DFT results

PBE run on ThTe₂ in P3̄m1, trigonal, compare: structure finished: DFT-PBE atomic volume = 43.91 Å³/atom, energy of formation calculated with the PBE functional = -1.160 eV per atom
r2SCAN run on Zn₁₁Pd₆Ca₂ in R3̄m, rhombohedral finished: atomic volume = 16.1 Å³/atom
r2SCAN run on Na3FeO2 in Imm2 finished: volumetric mass density = 2.51 g/cm^3, atomisation energy per atom = 3.45 eV per atom
HSE06 run on SnZn₂PbO₆ in R3, rhombohedral finished: calculated lowest direct bandgap = 2.23 eV